La2Zr2O7 [Fd-3m], temperature: 300
functional: Boltzmann equation in PET-MAD, on a structure that the potential relaxed and DFT didn't
average lattice thermal conductivity at 300 K from the Boltzmann transport equation with a machine-learned potential: 1.97 W/(m·K)
κ_ph at 300 K along the most thermally conductive direction, from the BTE using a machine learning potential (MLP): 1.97 W/(m·K)
phonon thermal conductivity κ_ph in the direction where it is lowest, from the Boltzmann equation with an ML potential at 300 K: 1.97 W/(m·K)
ratio of largest to smallest principal lattice thermal conductivity at 300 K from the phonon Boltzmann equation with a machine-learnt potential: 1.00
isotropic average of κ_l at 300 K in the absence of isotopic disorder (MLFF-based Boltzmann transport calculation): 1.97 W/(m·K)
phonon ⟨Γ/ω⟩ at 300 K (MLIP, BTE): 5.16 %
experiment: thermal conductivity 1.6 W/(m K) (pyrochlore, approximate)

CaV₂O₅ [Pmmn], temperature: 300
functional: Boltzmann equation in PET-OMat, on a structure that the potential relaxed and DFT didn't
average lattice thermal conductivity at 300 K from the Boltzmann transport equation with a machine-learned potential: 3.90 W/(m·K)
κ_ph at 300 K along the most thermally conductive direction, from the BTE using a machine learning potential (MLP): 4.97 W/(m·K)
phonon thermal conductivity κ_ph in the direction where it is lowest, from the Boltzmann equation with an ML potential at 300 K: 2.64 W/(m·K)
ratio of largest to smallest principal lattice thermal conductivity at 300 K from the phonon Boltzmann equation with a machine-learnt potential: 1.88
isotropic average of κ_l at 300 K in the absence of isotopic disorder (MLFF-based Boltzmann transport calculation): 3.91 W/(m·K)
phonon ⟨Γ/ω⟩ at 300 K (MLIP, BTE): 2.37 %

Cu2MgF6 [P21/c], temperature: 300
functional: Boltzmann equation in PET-MAD, on a structure that the potential relaxed and DFT didn't
average lattice thermal conductivity at 300 K from the Boltzmann transport equation with a machine-learned potential: 3.55 W/(m·K)
κ_ph at 300 K along the most thermally conductive direction, from the BTE using a machine learning potential (MLP): 4.58 W/(m·K)
phonon thermal conductivity κ_ph in the direction where it is lowest, from the Boltzmann equation with an ML potential at 300 K: 2.76 W/(m·K)
ratio of largest to smallest principal lattice thermal conductivity at 300 K from the phonon Boltzmann equation with a machine-learnt potential: 1.66
isotropic average of κ_l at 300 K in the absence of isotopic disorder (MLFF-based Boltzmann transport calculation): 3.55 W/(m·K)
phonon ⟨Γ/ω⟩ at 300 K (MLIP, BTE): 3.33 %

MgGa₂GeN₄ [I-4], temperature: 300
functional: Boltzmann equation in PET-MAD, on a structure that the potential relaxed and DFT didn't
average lattice thermal conductivity at 300 K from the Boltzmann transport equation with a machine-learned potential: 83.43 W/(m·K)
κ_ph at 300 K along the most thermally conductive direction, from the BTE using a machine learning potential (MLP): 83.71 W/(m·K)
phonon thermal conductivity κ_ph in the direction where it is lowest, from the Boltzmann equation with an ML potential at 300 K: 82.86 W/(m·K)
ratio of largest to smallest principal lattice thermal conductivity at 300 K from the phonon Boltzmann equation with a machine-learnt potential: 1.01
isotropic average of κ_l at 300 K in the absence of isotopic disorder (MLFF-based Boltzmann transport calculation): 91.22 W/(m·K)
phonon ⟨Γ/ω⟩ at 300 K (MLIP, BTE): 0.38 %

Ni₂(AsO₄)F [Cc], temperature: 300
functional: Boltzmann equation in PET-OMat, on a structure that the potential relaxed and DFT didn't
remark: without scattering by spins
average lattice thermal conductivity at 300 K from the Boltzmann transport equation with a machine-learned potential: 3.72 W/(m·K)
κ_ph at 300 K along the most thermally conductive direction, from the BTE using a machine learning potential (MLP): 3.91 W/(m·K)
phonon thermal conductivity κ_ph in the direction where it is lowest, from the Boltzmann equation with an ML potential at 300 K: 3.45 W/(m·K)
ratio of largest to smallest principal lattice thermal conductivity at 300 K from the phonon Boltzmann equation with a machine-learnt potential: 1.13
isotropic average of κ_l at 300 K in the absence of isotopic disorder (MLFF-based Boltzmann transport calculation): 3.73 W/(m·K)
300 K lattice thermal conductivity (LTC) along a from the Peierls–Boltzmann equation using a machine-learned potential: 3.50 W/(m·K)

LiFeO2 [R-3m], temperature: 300
functional: Boltzmann equation in PET-OMat, on a structure that the potential relaxed and DFT didn't
average lattice thermal conductivity at 300 K from the Boltzmann transport equation with a machine-learned potential: 6.67 W/(m·K)
κ_ph at 300 K along the most thermally conductive direction, from the BTE using a machine learning potential (MLP): 8.19 W/(m·K)
phonon thermal conductivity κ_ph in the direction where it is lowest, from the Boltzmann equation with an ML potential at 300 K: 3.64 W/(m·K)
ratio of largest to smallest principal lattice thermal conductivity at 300 K from the phonon Boltzmann equation with a machine-learnt potential: 2.25
isotropic average of κ_l at 300 K in the absence of isotopic disorder (MLFF-based Boltzmann transport calculation): 6.71 W/(m·K)
phonon ⟨Γ/ω⟩ at 300 K (MLIP, BTE): 5.05 %

Rb₂Pd₃Te₄ [Fmmm], temperature: 300
functional: Boltzmann equation in PET-MAD, on a structure that the potential relaxed and DFT didn't
average lattice thermal conductivity at 300 K from the Boltzmann transport equation with a machine-learned potential: 0.42 W/(m·K)
κ_ph at 300 K along the most thermally conductive direction, from the BTE using a machine learning potential (MLP): 0.54 W/(m·K)
phonon thermal conductivity κ_ph in the direction where it is lowest, from the Boltzmann equation with an ML potential at 300 K: 0.20 W/(m·K)
ratio of largest to smallest principal lattice thermal conductivity at 300 K from the phonon Boltzmann equation with a machine-learnt potential: 2.68
isotropic average of κ_l at 300 K in the absence of isotopic disorder (MLFF-based Boltzmann transport calculation): 0.42 W/(m·K)
phonon ⟨Γ/ω⟩ at 300 K (MLIP, BTE): 4.80 %

CuGaGe₂P₄ [I-42m], temperature: 300
functional: Boltzmann equation in PET-MAD, on a structure that the potential relaxed and DFT didn't
average lattice thermal conductivity at 300 K from the Boltzmann transport equation with a machine-learned potential: 37.59 W/(m·K)
κ_ph at 300 K along the most thermally conductive direction, from the BTE using a machine learning potential (MLP): 38.19 W/(m·K)
phonon thermal conductivity κ_ph in the direction where it is lowest, from the Boltzmann equation with an ML potential at 300 K: 36.41 W/(m·K)
ratio of largest to smallest principal lattice thermal conductivity at 300 K from the phonon Boltzmann equation with a machine-learnt potential: 1.05
isotropic average of κ_l at 300 K in the absence of isotopic disorder (MLFF-based Boltzmann transport calculation): 39.77 W/(m·K)
phonon ⟨Γ/ω⟩ at 300 K (MLIP, BTE): 0.86 %

Lu₂WO₆ [C2/c], temperature: 300
functional: Boltzmann equation in PET-MAD, on a structure that the potential relaxed and DFT didn't
average lattice thermal conductivity at 300 K from the Boltzmann transport equation with a machine-learned potential: 1.48 W/(m·K)
κ_ph at 300 K along the most thermally conductive direction, from the BTE using a machine learning potential (MLP): 1.88 W/(m·K)
phonon thermal conductivity κ_ph in the direction where it is lowest, from the Boltzmann equation with an ML potential at 300 K: 1.27 W/(m·K)
ratio of largest to smallest principal lattice thermal conductivity at 300 K from the phonon Boltzmann equation with a machine-learnt potential: 1.48
isotropic average of κ_l at 300 K in the absence of isotopic disorder (MLFF-based Boltzmann transport calculation): 1.49 W/(m·K)
phonon ⟨Γ/ω⟩ at 300 K (MLIP, BTE): 4.08 %

CsZnAuTe₂ [Cmme], temperature: 300
functional: Boltzmann equation in PET-MAD, on a structure that the potential relaxed and DFT didn't
average lattice thermal conductivity at 300 K from the Boltzmann transport equation with a machine-learned potential: 0.44 W/(m·K)
κ_ph at 300 K along the most thermally conductive direction, from the BTE using a machine learning potential (MLP): 0.56 W/(m·K)
phonon thermal conductivity κ_ph in the direction where it is lowest, from the Boltzmann equation with an ML potential at 300 K: 0.25 W/(m·K)
ratio of largest to smallest principal lattice thermal conductivity at 300 K from the phonon Boltzmann equation with a machine-learnt potential: 2.27
isotropic average of κ_l at 300 K in the absence of isotopic disorder (MLFF-based Boltzmann transport calculation): 0.44 W/(m·K)
phonon ⟨Γ/ω⟩ at 300 K (MLIP, BTE): 6.86 %

GaAl4P5 [Cmc21], temperature: 300, grain: 20
functional: Boltzmann equation in PET-MAD, on a structure that the potential relaxed and DFT didn't
average lattice thermal conductivity at 300 K from the Boltzmann transport equation with a machine-learned potential: 39.77 W/(m·K)
isotropic average of κ_l at 300 K in the absence of isotopic disorder (MLFF-based Boltzmann transport calculation): 40.49 W/(m·K)
phonon ⟨Γ/ω⟩ at 300 K (MLIP, BTE): 0.35 %
proportion of lattice thermal conductivity due to interband phonon tunnelling at 300 K (Boltzmann transport, machine-learned interatomic potential): 0.74 %
relative contribution of four-phonon processes to the scattering of heat-carrying modes at 300 K, from the Boltzmann transport equation with a machine-learned potential: 6.2 %
thermal-conductivity-weighted median phonon mean free path at 300 K from the BTE with a machine-learning interatomic potential: 241.2 nm

PbCu₂O₂ [C2/c], temperature: 300
functional: Boltzmann equation in PET-MAD, on a structure that the potential relaxed and DFT didn't
average lattice thermal conductivity at 300 K from the Boltzmann transport equation with a machine-learned potential: 2.99 W/(m·K)
κ_ph at 300 K along the most thermally conductive direction, from the BTE using a machine learning potential (MLP): 3.70 W/(m·K)
phonon thermal conductivity κ_ph in the direction where it is lowest, from the Boltzmann equation with an ML potential at 300 K: 2.55 W/(m·K)
ratio of largest to smallest principal lattice thermal conductivity at 300 K from the phonon Boltzmann equation with a machine-learnt potential: 1.45
isotropic average of κ_l at 300 K in the absence of isotopic disorder (MLFF-based Boltzmann transport calculation): 3.00 W/(m·K)
phonon ⟨Γ/ω⟩ at 300 K (MLIP, BTE): 2.23 %